Calculated properties

diamond cubic Si [Fd-3m], interstitial Rh, charge 0, spin 1/2, about C2v symmetry, nucleus: Rh with 10 Si at 2.41 to 2.89 Å, part of the defect and with the most spin / r2SCAN on HSE06 geometries (remark: transition-metal guests' couplings missed their lab check; sensitive to the k-mesh; the orbital term is left out, and may be large) / isotropic ¹⁰³Rh hyperfine coupling a: 32.9 MHz / axial ¹⁰³Rh hyperfine coupling b (A∥ = a + 2b): 10.3 MHz